The reaction O-H* + Ru(tmm)(CO)3 → O-Ru(CO)3(tmm·H)* (Ru(tmm)(CO)3 = tricarbonyl(trimethylenemethane)ruthenium) at a full inhibitor layer of benzotriazole (bound by benzotriazole + OH* → C6H4N3* + H2O; 2.1 per nm²), less one molecule per cell, on amorphous SiO$_{2}$ with 4.1 OH/nm² (surface cell area 1.45 nm²) was studied in HSE06-D3(BJ)//r2SCAN+rVV10 (remark: not checked against measurements; one patch of a glass that a learned potential made; the reference layer relaxed to a lower form; the slab has a lower form), where its reaction energy with the products still adsorbed, referenced to the separated reactants equals -0.70 eV. Within optB88-vdW//rev-vdW-DF2, the surface reaction Ta(CH$_{3}$)$_{2}$(NH$_{2}$)Cl$_{2}$* → Ta(CH$_{3}$)(NH$_{2}$)Cl$_{2}$* + CH$_{3}$* on the N termination of ε-phase TaN(10$\bar{1}$1) (remark: this method puts whole depositions too far uphill) is found to have a ΔE$_{rxn}$ (species adsorbed separately) of -0.98 eV. Within RPBE//r2SCAN+rVV10, the reaction C6H13S* → C6H12 + SH* at a full inhibitor layer of hexanethiol (bound by HexSH → C6H13S* + ½ H2; 6.1 per nm²) on clean (111) surface of copper (surface cell area 1.48 nm²) (remark: r2SCAN+rVV10 missed its lab check on layers' densities and losses) is found to have a ΔE$_{rxn}$ (separated products) of -0.57 eV. Within RPBE//rev-vdW-DF2, CHNH$_{2}$(ads) → CNH$_{2}$(ads) + H(ads) on NiSi(010) (Ni/Si termination, b < a < c) (remark: not checked against measurements) is found to have a ΔE$_{rxn}$ (species adsorbed separately) of 0.34 eV.